2H-SiC in P63mc was studied in PET-OMAD-S (machine-learned potential), where its structural energy difference relative to the P3m1 form equals 3.59 meV/atom.